PBE+D3 predicts that a β-germanium nitride(0001) slab (space group P63/m) (slab thickness = 6.2 Å) (remark: doubtful: it includes the strain energy of another functional's geometry) has a surface energy of 2.03 J/m2. GGA-PBEsol predicts that the (110) surface of IrPtCoAl3 intermetallic (space group P4mm) (slab thickness = 4.1 Å) has a surface energy of 2.22 J/m2. PET-OMat-S (machine-learned potential) gives a B20 cobalt monogermanide(001) slab (space group P213) (slab thickness = 9.2 Å) a surface energy of 1.26 J/m2. PET-MAD-S 1.6 (machine-learned potential) predicts that the (110) surface of LaTh3Zn2 intermetallic (space group Fmm2) (slab thickness = 4.8 Å) has a surface energy of 1.08 J/m2. PET-OMat-S (machine-learned potential) predicts that the (110) surface of B2 NiMn (space group Pm-3m) (10.1 Å film) has a surface energy of 1.79 J/m2. TPSS gives an alpha-cesium chloride(110) slab (slab thickness = 8.6 Å) (remark: doubtful: it includes the strain energy of another functional's geometry) a surface energy of 0.11 J/m2. SevenNet-0 (machine-learned potential) predicts that the (100) surface of NbCoNiSi2 (space group I-4m2) (7.1 Å film) has a surface energy of 1.90 J/m2. MACE-MPA-0 (machine-learned potential) predicts that the (010) surface of zirconium vanadium cobalt hydride Zr2VCoH6 (space group Amm2) (slab thickness = 7.2 Å) has a surface energy of 1.48 J/m2. GGA-PBE gives the (11-20) surface of PdNiBi2 intermetallic (space group P-3m1) (slab thickness = 8.4 Å) (remark: doubtful: it includes the strain energy of another functional's geometry) a surface energy of 0.77 J/m2. PW91 gives a ZnMgNF(11-20) slab (space group P-6m2) (slab thickness = 7.0 Å) (remark: doubtful: it includes the strain energy of another functional's geometry) a surface energy of 0.59 J/m2. GGA-PBE gives a LiNbO3-type lithium tantalate(11-20) slab (slab thickness = 7.7 Å) a surface energy of 1.35 J/m2. GGA-PBE gives an ordered Hf0.5Zr0.5N(110) slab (space group P4/mmm) (slab thickness = 6.8 Å) a surface energy of 1.39 J/m2. r²SCAN gives an ordered Hg0.5Zn0.5Se(11-20) slab (space group R3m) (slab thickness = 6.2 Å) a surface energy of 0.28 J/m2. WC gives the (11-20) surface of AuGaSTe (space group R3m) (8.5 Å film) (remark: doubtful: it includes the strain energy of another functional's geometry) a surface energy of 0.17 J/m2. MACE-MPA-0 (machine-learned potential) gives the (100) surface of Ru2Ir (space group Immm) (9.5 Å film) a surface energy of 2.97 J/m2. LDA gives the (010) surface of manganese cobalt silicide MnCoSi (space group Pnma) (slab thickness = 7.1 Å) a surface energy of 3.00 J/m2. GGA-PBEsol gives an ordered Hf0.5Zr0.5In(010) slab (space group P21/m) (slab thickness = 6.1 Å) a surface energy of 1.48 J/m2. r²SCAN gives the (001) surface of TaNi3 (space group Pmmn) (13.5 Å film) a surface energy of 2.78 J/m2. PET-MAD-S 1.6 (machine-learned potential) predicts that the (010) surface of niobium vanadium oxide NbVO5 (space group Cm) (slab thickness = 7.4 Å) has a surface energy of 0.45 J/m2. PBE+D3(BJ) predicts that the (100) surface of CuSe2 (space group Pnnm) (9.9 Å film) (remark: doubtful: it includes the strain energy of another functional's geometry) has a surface energy of 0.74 J/m2. r2SCAN+rVV10 gives the (100) surface of Nb2CN (space group C2/m) (6.7 Å film) (remark: doubtful: it includes the strain energy of another functional's geometry) a surface energy of 1.77 J/m2. GGA-PBEsol gives a WZ indium phosphide(11-20) slab (slab thickness = 8.4 Å) (remark: doubtful: it includes the strain energy of another functional's geometry) a surface energy of 0.59 J/m2. Experiment gives InP (F-43m) a surface energy of 0.86 J/m² ((110) face, fracture surface energy). GGA-PBE gives the (100) surface of IrRh5 intermetallic (space group C2/m) (slab thickness = 6.6 Å) a surface energy of 2.05 J/m2. PET-MAD-S 1.6 (machine-learned potential) gives an ordered MoGe0.5Si1.5(010) slab (space group Amm2) (slab thickness = 9.1 Å) a surface energy of 2.00 J/m2. PET-OMat-S (machine-learned potential) predicts that an ordered Al0.5Ga0.5N(11-20) slab (space group P3m1) (slab thickness = 9.4 Å) has a surface energy of 1.95 J/m2. GGA-PBEsol gives the (11-20) surface of CoPt intermetallic (space group R-3m) (slab thickness = 9.3 Å) (remark: doubtful: it includes the strain energy of another functional's geometry) a surface energy of 2.62 J/m2. LDA gives an ordered Rb0.5K0.5Cl(110) slab (space group P4/mmm) (slab thickness = 9.4 Å) a surface energy of 0.17 J/m2. PET-OMAD-S (machine-learned potential) predicts that an ordered SnSe0.5Te0.5(11-20) slab (space group R-3m) (slab thickness = 4.3 Å) has a surface energy of 0.25 J/m2. MACE-MPA-0 (machine-learned potential) predicts that the (010) surface of CsNC (space group Amm2) (14.4 Å film) has a surface energy of 0.18 J/m2. MACE-MPA-0 (machine-learned potential) predicts that the (110) surface of FeCoMn2 (space group F-43m) (4.0 Å film) has a surface energy of 2.17 J/m2. GGA-PBEsol gives the (11-20) surface of tantalum niobium nitride TaNbN (space group P3m1) (slab thickness = 7.7 Å) a surface energy of 2.97 J/m2. PET-OMat-S (machine-learned potential) gives the (101) surface of bismuth oxysulfide (Bi2O2S) (space group I4/mmm) (slab thickness = 11.1 Å) a surface energy of 0.32 J/m2.